First-principles data

scalar-relativistic r2SCAN predicts that an isolated pair of neutral F and Cl atoms (lowest electronic state found) has a highest occupied orbital energy (1.4 Å apart) of -7.31 eV and a highest occupied orbital energy (1.5 Å apart) of -7.73 eV.
scalar-relativistic r2SCAN gives the C + Sr system (two neutral atoms in free space) (lowest electronic state found) a highest occupied orbital energy (1.5 Å apart) of -3.57 eV, a highest occupied orbital energy (1.6 Å apart) of -3.30 eV, a highest occupied orbital energy (1.8 Å apart) of -2.96 eV and a highest occupied orbital energy (2 Å apart) of -3.20 eV.
scalar-relativistic r2SCAN predicts that the Mg + K system (two neutral atoms in free space) (lowest electronic state found) has a highest occupied orbital energy (2.6 Å apart) of -2.50 eV, a highest occupied orbital energy (2.8 Å apart) of -2.50 eV, a highest occupied orbital energy (3 Å apart) of -2.52 eV, a highest occupied orbital energy (3.25 Å apart) of -2.55 eV and a highest occupied orbital energy (3.5 Å apart) of -2.58 eV.
scalar-relativistic r2SCAN gives the Xe + Hg system (two neutral atoms in free space) (lowest electronic state found) a highest occupied orbital energy (0.4 Å apart) of -4.41 eV, a highest occupied orbital energy (0.45 Å apart) of -4.37 eV, a highest occupied orbital energy (0.5 Å apart) of -3.93 eV, a highest occupied orbital energy (0.6 Å apart) of -4.25 eV, a highest occupied orbital energy (0.7 Å apart) of -2.31 eV and a highest occupied orbital energy (0.8 Å apart) of -2.61 eV.
scalar-relativistic r2SCAN predicts that the Ge + I system (two neutral atoms in free space) (lowest electronic state found) has a highest occupied orbital energy (1.3 Å apart) of -2.77 eV, a highest occupied orbital energy (1.4 Å apart) of -2.87 eV, a highest occupied orbital energy (1.5 Å apart) of -2.97 eV, a highest occupied orbital energy (1.6 Å apart) of -3.08 eV, a highest occupied orbital energy (1.8 Å apart) of -3.33 eV and a highest occupied orbital energy (2 Å apart) of -3.63 eV.
scalar-relativistic r2SCAN gives the Mg + Ta system (two neutral atoms in free space) (lowest electronic state found) a highest occupied orbital energy (1.2 Å apart) of -3.62 eV, a highest occupied orbital energy (1.3 Å apart) of -3.68 eV, a highest occupied orbital energy (1.4 Å apart) of -3.55 eV, a highest occupied orbital energy (1.5 Å apart) of -3.64 eV, a highest occupied orbital energy (1.6 Å apart) of -3.60 eV and a highest occupied orbital energy (1.8 Å apart) of -3.28 eV.
scalar-relativistic r2SCAN gives the K + Pd system (two neutral atoms in free space) (lowest electronic state found) a highest occupied orbital energy (1.2 Å apart) of -3.32 eV, a highest occupied orbital energy (1.3 Å apart) of -3.23 eV, a highest occupied orbital energy (1.4 Å apart) of -3.16 eV, a highest occupied orbital energy (1.5 Å apart) of -3.11 eV, a highest occupied orbital energy (1.6 Å apart) of -3.10 eV and a highest occupied orbital energy (1.8 Å apart) of -3.13 eV.
scalar-relativistic r2SCAN predicts that the F + Br system (two neutral atoms in free space) (lowest electronic state found) has a highest occupied orbital energy (0.45 Å apart) of -4.77 eV, a highest occupied orbital energy (0.5 Å apart) of -4.31 eV, a highest occupied orbital energy (0.6 Å apart) of -4.76 eV, a highest occupied orbital energy (0.7 Å apart) of -5.31 eV, a highest occupied orbital energy (0.8 Å apart) of -4.96 eV and a highest occupied orbital energy (0.9 Å apart) of -4.97 eV.
scalar-relativistic r2SCAN predicts that the He + Zn system (two neutral atoms in free space) (lowest electronic state found) has a highest occupied orbital energy (0.05 Å apart) of -4.56 eV, a highest occupied orbital energy (0.07 Å apart) of -4.50 eV, a highest occupied orbital energy (0.1 Å apart) of -4.46 eV, a highest occupied orbital energy (0.125 Å apart) of -4.43 eV, a highest occupied orbital energy (0.15 Å apart) of -4.38 eV and a highest occupied orbital energy (0.2 Å apart) of -4.28 eV.
scalar-relativistic r2SCAN gives the Zr + Tc system (two neutral atoms in free space) (lowest electronic state found) a highest occupied orbital energy (0.3 Å apart) of -2.77 eV, a highest occupied orbital energy (0.35 Å apart) of -2.92 eV, a highest occupied orbital energy (0.4 Å apart) of -2.23 eV, a highest occupied orbital energy (0.45 Å apart) of -2.47 eV, a highest occupied orbital energy (0.5 Å apart) of -2.93 eV and a highest occupied orbital energy (0.6 Å apart) of -2.42 eV.
scalar-relativistic r2SCAN predicts that an isolated pair of neutral As and Sn atoms (lowest electronic state found) has a highest occupied orbital energy (0.7 Å apart) of -2.36 eV, a highest occupied orbital energy (0.8 Å apart) of -2.13 eV, a highest occupied orbital energy (0.9 Å apart) of -2.36 eV, a highest occupied orbital energy (1 Å apart) of -2.79 eV, a highest occupied orbital energy (1.1 Å apart) of -3.28 eV and a highest occupied orbital energy (1.2 Å apart) of -3.75 eV.
scalar-relativistic r2SCAN gives the Ti + Sn system (two neutral atoms in free space) (lowest electronic state found) a highest occupied orbital energy (2 Å apart) of -3.99 eV, a highest occupied orbital energy (2.2 Å apart) of -3.76 eV and a highest occupied orbital energy (2.4 Å apart) of -4.06 eV.